| compound | symmetry | system | functional | mean in-plane tensile surface stress [N/m] |
|---|---|---|---|---|
| La3Ni2Ge4 | C2/m | (010) surface, ending in La3Ni2Ge4 over La3Ni2Ge4 | r²SCAN | 0.7 |
| ScHfN2 | R-3m | (10-11) surface, ending in half a plane of Sc over N | r²SCAN | 0.9 |
| O1 Pb3 Zr5 | #193 | (0001) face, terminated by half a layer of Zr2O over Zr3Pb3 | r²SCAN | 1.8 |
| Ni1 Pt3 | #194 | (10-11) face, terminated by NiPt over 2 Pt | r²SCAN | 2.0 |
| CdZnSe2 | I-42d | (110) surface, ending in Se over CdZn | r²SCAN+rVV10 | 0.3 |
| C14H20CoCuN4O12 | #2 | (100) face, terminated by O over H and HO | r²SCAN+rVV10 | 0.1 |
| B2 C2 Mg1 | #64 | (001) face, terminated by half a layer of Mg over BC3, B6C2 and BC3 | r²SCAN | 0.9 |
| Ca7 Ni4 Sn13 | #83 | (131) face, terminated by Ni over Ni and Sn | r²SCAN | 0.7 |
| Heusler Pd2MnGe | Fm-3m | (110) surface, ending in Pd2MnGe over Pd2MnGe | r²SCAN | 2.4 |
| Hg1 Te4 Zn3 | #31 | (010) face, terminated by Zn2Te2 over Te | r²SCAN+rVV10 | 0.2 |
| Co3 In1 S2 Sn1 | #166 | (01-15) face, terminated by half a layer of CoSn over S | r²SCAN | 0.9 |
| V3Cr2Ga | P4/mmm | (100) surface, ending in half a plane of V over Cr2Ga | r²SCAN | 1.0 |
| Fe2 Zn20 Zr1 | #227 | (100) face, terminated by half a layer of Fe2Zn2 over Zn | r²SCAN | 1.0 |
| Au4 Si4 Sr3 | #71 | (100) face, terminated by Au4 Si4 Sr3 over Au4 Si4 Sr3 | r²SCAN | 0.8 |
| suredaite (PbSnS3) | - | (100) face, terminated by Pb over S | r²SCAN+rVV10 | 0.4 |
| cubic Laves phase CaNi2 | - | (110) face, terminated by half a layer of Ni over CaNi | r²SCAN | 0.8 |